Calculated properties

With r²SCAN, we obtain for Ti substituting for Ga (site 1 of 3) in Ga3AlSb4 in R3m (1 in 12) a total spin magnetic moment of the cell of 0.998 Bohr magnetons and a largest single-site spin moment (m_max) of 0.857 Bohr magnetons.
Calculations on an Al substitutional on Ge (site 2 of 4) in monoclinic Ge4STeSe2 in No. 6 (sublattice concentration 1/16) with HSE06 yield a theoretical largest gap near EF of 0.723 eV and a theoretical E_LUMO − E_HOMO of 0.000 eV.